DFT results

amorphous HfO2 with 6.7 OH per 100 Å² of surface, reaction O-[C3H9Si]* + Hf(OtBu)4 → O-Hf(OtBu)3* + [C3H9Si]OtBu (Hf(OtBu)4 = tetrakis(tert-butoxo)hafnium) at a full inhibitor layer of (dimethylamino)trimethylsilane (bound by SiMe3(NMe2) + H* → SiC3H9* + C2H7N; 2.5 per nm²), 1.19 nm² cell, gas at 10 Pa | transition-state theory on HSE06-D3(BJ)//r2SCAN+rVV10 (remark: not checked against measurements; crowded by its periodic images; one patch of a glass that a learned potential made; with estimated vibrations) | log10(net TOF / s⁻¹) at 150 °C, without competing reactions: -21.1 | log10(net TOF / s⁻¹) at 250 °C, without competing reactions: -18.4 | log10(net TOF / s⁻¹) at 350 °C, without competing reactions: -16.5
W native oxide, modeled as a-WO3 with 4.1 OH/nm², reaction O-H* + HfCl4 → O-HfCl3* + HCl at a full inhibitor layer of butylphosphonic acid (bound by BuPO3H2 + OH* → PC4H10O3* + H2O; 1.4 per nm²), 1.46 nm² cell, gas at 10 Pa | transition-state theory on ωB97M-V//r2SCAN+rVV10 (remark: not checked against measurements; one patch of a glass that a learned potential made; with estimated vibrations) | log10(net TOF / s⁻¹) at 150 °C, without competing reactions: 3.6 | log10(net TOF / s⁻¹) at 250 °C, without competing reactions: 3.5 | log10(net TOF / s⁻¹) at 350 °C, without competing reactions: 3.0
bare (111) face of copper, reaction [CH3S]* + Ru(tmm)(CO)3 → [CH3S]Ru(tmm)(CO)2* + CO (Ru(tmm)(CO)3 = tricarbonyl(trimethylenemethane)ruthenium) at a full inhibitor layer of methanethiol (bound by MeSH → CH3S* + ½ H2; 6.1 per nm²), 1.48 nm² cell, gas at 10 Pa | transition-state theory on optB88-vdW//r2SCAN+rVV10 (remark: not checked against measurements; an unconfirmed saddle; with estimated vibrations) | log10(net TOF / s⁻¹) at 150 °C, without competing reactions: -16.7 | log10(net TOF / s⁻¹) at 250 °C, without competing reactions: -13.7 | log10(net TOF / s⁻¹) at 350 °C, without competing reactions: -11.7
bare (110) face of tungsten, reaction Hf(NMe2)4 → Hf(NMe2)3* + NMe2* (Hf(NMe2)4 = tetrakis(dimethylamido)hafnium) at a full inhibitor layer of butylsilane (bound by SiH3(nBu) → SiC4H11* + ½ H2; 4.7 per nm²), 1.48 nm² cell, gas at 10 Pa | transition-state theory on r2SCAN+rVV10 (remark: not checked against measurements; from a constrained structure, not a true saddle; the final products' energy is unknown; with estimated vibrations) | log10(net TOF / s⁻¹) at 150 °C, without competing reactions: -67.7 | log10(net TOF / s⁻¹) at 250 °C, without competing reactions: -56.1 | log10(net TOF / s⁻¹) at 350 °C, without competing reactions: -48.2